Calculated properties

[r²SCAN+rVV10] ordered Hf0.2Zr0.8N [C2/m], C incorporated on the N sublattice (site 1 of 3), 1 in 15 (remark: doubtful: it includes the strain energy of another functional's geometry): substitution energy = 1.64 eV